| compound | space group | case | functional | remark | result |
|---|---|---|---|---|---|
| rutile TiO2 with 1 Y for Ti and 1 P for Ti in 8 formula units | - | lowest arrangement found, stress-free, space group P1, the ideal rutile cell's axes a ≤ b | r2SCAN+rVV10 | not checked against measurements; the cell is polar, so this may be a frozen ferroelectric's response; undoped rutile TiO2 comes out much too soft; includes local shifts around the defects | P_ion (formal charges) 32.8 μC/cm2 |
| reaction Al(CH3CH(CH2)CH3)2(dmap)* → Al(CH3CH(CH2)CH3)(dmap)* + CH3CH(CH2)CH3* on Al/Ni-terminated NiAl(110) | - | dmap: 1-dimethylamino-2-propoxide | rev-vdW-DF2 | - | r(Al···C) of the scissile bond in the transition structure 2.52 Å; magnitude of the TS imaginary frequency with the slab atoms held fixed 54 1/cm; net Bader charge of the adsorbate at the transition state -0.42 e; ZPE correction to the forward barrier -0.01 eV |
| aqueous Si-N scission of Si(NH2)3-NH2 (SiN cluster model) by 2 HF | - | 3 further explicit waters, etchant at 1 mol/L, its parts already together, associative path | PBE0-D3(BJ)/SMD//B3LYP-D4 | this method missed its lab check; ωB97M-V's Si-N barriers are far below those from measured etch rates | Gibbs free energy barrier at 25 °C (largest rise from the reactants or any preceding minimum) 42.2 kJ mol⁻¹; log10 of the per-bond transition state theory rate in s⁻¹ at 25 °C with 1 M preformed etchant complex 5.4 |
| disordered RuO2 on Ru(0001) with an OH density of 3.8 nm⁻² (ruthenium native-oxide model) | - | reaction O-H* + TiCl4 → O-TiCl3* + HCl, 1.57 nm² cell | r2SCAN+rVV10 | this method missed its lab check on barriers; a structure isn't fully relaxed; one patch of a glass that a learned potential made; other bonds change too | saddle-point energy relative to the isolated reactants -1.09 eV |
| ScSi | Cmcm, No. 63 | vacancy on the Sc sublattice | r²SCAN | this method missed its lab check on diffusion in compounds | effective energy of formation of the defect at 300 °C, stoichiometric crystal 2.12 eV |
| V grown pseudomorphically on the clean MgO(100) surface | - | - | rev-vdW-DF2 | the same calculation in r2SCAN+rVV10 missed its lab check on wetting; a layer relaxed to another structure in this method | film growth energy per atom for monolayer 2, referenced to the relaxed bulk metal -0.42 eV; film growth energy per atom for monolayer 3, referenced to the relaxed bulk metal -0.20 eV |
| Si-O bond breaking by NH3(aq) in SiO2 modeled as a Si(OH)2F-OSiH3 cluster | - | 3 further explicit waters, etchant at 1 mol/L, an alternative to the lowest path found, associative path | LC-ωPBE-D3(BJ)/SMD//B3LYP-D4 | this method missed its lab check | Gibbs free energy barrier at 25 °C (largest rise from the reactants or any preceding minimum) 102.4 kJ mol⁻¹ |
| reaction Ni(dmap)2* → Ni(CH3N(CH3)CHCH(CH3)O)(dmap)* + H* on Ni/Si-terminated NiSi(111) precovered with 2.6 Si per nm² | - | 1.54 nm² cell, dmap: 1-dimethylamino-2-propoxide | harmonic transition-state theory on optB88-vdW//rev-vdW-DF2 | the same calculation in rev-vdW-DF2 missed its lab check on clean surfaces' barriers; may be too fast, as any rise to the separated fragments isn't counted | log10 k_fwd (s⁻¹) at 200 °C -9.1; log10 k_fwd (s⁻¹) at 300 °C -5.3; log10 k_fwd (s⁻¹) at 400 °C -2.6; log10 of the reactive uptake coefficient per gas-surface collision at T = 300 °C -6.2 |
| an O vacancy near the interface of SiO2 on Si0.75Ge0.25(001) strained to Si | - | 2.7 Å into the amorphous SiO2 from interface 1, at a site bonded to 2 Si | HSE | one site in one model | net spin moment of the cell at charge +2 0.00 μB; shortest Si···Si separation across the vacancy, charge state +2 5.04 Å |
| 180° domain wall of (100) orientation in ZrO2 in its polar orthorhombic Pca2_1 structure | - | with the tetragonal pattern reversed and the polar layers in register, strained across the polar axis by 0% along a and +1.5% along b | r2SCAN+rVV10 | - | mean bond length d_av of Zr away from the domain wall 2.167 Å; l_av(Zr), domain wall 2.179 Å; mean Zr bond length at the transition state for domain-wall motion 2.168 Å |
| layered hexagonal (held flat) Al0.75Sc0.25N with P on 8.33% of the anion sites | - | stress-free, one quasi-random Al36Sc12P4N44 cell | r²SCAN | not checked against measurements | cell parameter a 3.445 Å; unit-cell parameter c 4.422 Å |
| polar orthorhombic (Pca21) HfO2 with Al on 12.5% of the cation sites and compensating vacancies on 3.12% of the O sites, with the dopants filling adjacent cation planes in turn, normal to the polar phase's c axis | - | stress-free, Hf28Al4O62 cell, single domain, axis 1 the long one and 3 along the polarization as counted from fluorite | r²SCAN | not checked against measurements; uncertain, as one strain is very soft | piezoelectric coefficient d33 -1.7 pm/V; piezoelectric coefficient d31 -8.3 pm/V; piezoelectric coefficient d32 -0.5 pm/V; piezoelectric coefficient d15 -13.1 pm/V; piezoelectric coefficient d24 14.4 pm/V |
| NH2/NH-terminated amorphous Si3N4 (4.3 and 4.3 groups/nm², respectively) following the adsorption step Mo(cht)(CO)3 → Mo(cht)(CO)2* + CO | - | reaction Mo(cht)(CO)2* + H2 → MoH(cht)(CO)2* + H* (with that H on an atom that held the fragment), 1.16 nm² cell | optB88-vdW//r2SCAN+rVV10 | not checked against measurements; a lower path may exist; its edge-sharing tetrahedra may be unusually reactive; one patch of a glass that a learned potential made; the reference surface relaxed to a lower form; the slab has a lower form | saddle-point energy relative to the isolated reactants 0.97 eV |
| O vacancy near an interface of the Hf0.5Zr0.5O2/SiO2/Si(001) stack | - | 0.1 Å into the amorphous Hf0.5Zr0.5O2 from interface 2, the first interface of SiO2 with Hf0.5Zr0.5O2, total charge +1, reaction: H in the O vacancy → the vacancy + H on a nearby anion | HISS | one path at one site in one model; the products have a lower arrangement; not checked against measurements | energy of the transition state relative to the final state 0.57 eV; E_FS − E_IS 1.45 eV |
| silylation intermediate (IrCl(CO)3 + SiH4 → Ir(SiH3)(CO)3 + HCl, gas phase) | - | singlet, whose only reacting bonds are the old Ir-Cl and the new Ir-Si | ωB97M-V//ωB97X-D3(BJ) | not checked against measurements | 298 K enthalpy referenced to the isolated reactants -60.3 kJ mol⁻¹ |
| amorphous oxide with a metal composition of In:Ga:Zn = 1:3:2 | - | O atom (bonded to 1 In, 1 Ga and 2 Zn; 2.92 Å from the defect) at interstitial H (charge -1; as H on metal; nearest metals Zn at 1.7 Å, In at 1.8 Å, Ga at 2.8 Å, In at 3.2 Å and Zn at 3.2 Å) | HSE06 on r2SCAN geometries | such values missed their lab check; a learned potential made the glass; the structure isn't a minimum in HSE06; usually not the lowest form at this charge | ¹⁷O quadrupole coupling constant (C_Q) -3.68 MHz |